Computed values

amorphous SiO₂ surface with 4.1 OH groups per nm², band of the antisymmetric C-H stretch of CH3 bonded to N (the higher in wavenumber of 2 such; 3 modes per cell) at the reacting site before the step O-H* + O-Hf(NEtMe)3* → (O)2Hf(NEtMe)2* + HNEtMe (earlier: Hf(NEtMe)4 binds at O-H and loses NEtMe as HNEtMe), 1.5 nm² cell by r²SCAN+rVV10 (remark: such values missed their lab check in r2SCAN+rVV10; one small patch, and a learned potential made the glass) → intensity-weighted mean harmonic frequency 3086 cm^-1, Morse-corrected vibrational frequency 2954 cm^-1, harmonic frequency of the deuterated isotopologue (D replacing H) 2284 cm^-1
H-passivated Si(100)-2×1 surface made up of H–Si–Si–H dimers, band of the Si-Si stretch of Si bonded to three C and Si (mixed with the motion of the slab's own bonds; one mode per cell) at the reacting site after the step Si-H* + SiMe3(NMe2) → Si-SiMe3* + HNMe2, 1.2 nm² cell by r²SCAN+rVV10 (remark: the product may have lower forms; less sure, as it couples to atoms that were held) → harmonic frequency 438 cm^-1, harmonic frequency of the deuterated isotopologue (D replacing H) 425 cm^-1
(0001)-oriented β-Si₃N₄ with 6.0 NH₂ and 6.0 NH surface species per nm², band of the symmetric N-H stretch of weakly hydrogen-bonded NH2 bonded to Si (5 modes per cell) at the reacting site before the step N-H* + Hf(NMe2)4 → N-Hf(NMe2)3* + HNMe2, 1.5 nm² cell by rev-vdW-DF2 (remark: such values missed their lab check in r2SCAN+rVV10) → intensity-weighted mean harmonic frequency 3392 cm^-1